Simulation summary

| Compound | Space group | Functional | Absorption of a small sphere in water (400 to 700 nm) [μm²/μm³] | Absorption of a small sphere in water (700 to 1350 nm) [μm²/μm³] |
|---|---|---|---|---|
| AlNi6B3 | Cmc21 | r2SCAN | 18 | 5.6 |
| ZnMg3Ca4 | P4/mmm | r2SCAN | 34 | 7.5 |
| Ga4RuNi2Y | R-3m | r2SCAN | 17 | 5.3 |
| Bi3Zr4 | I-43d | r2SCAN | 15 | 6.6 |
| Ru2NaP2 | I4/mmm | r2SCAN | 16 | 8.0 |
| CaCuAu4 | C2/m | r2SCAN | 24 | 4.6 |
| AlIr2Hf2 | Immm | r2SCAN | 16 | 5.7 |
| FeMn2GeN | P4/mmm | r2SCAN | 16 | 4.9 |
| NiZrSi2 | Cmcm | r2SCAN | 13 | 4.1 |
| Pt4Ca2Ge3Si | P-4m2 | r2SCAN | 29 | 4.8 |
| TiIrGe | Pnma | r2SCAN | 12 | 3.5 |
| Zn4TlP3 | R-3m | r2SCAN | 3.4 | 0.62 |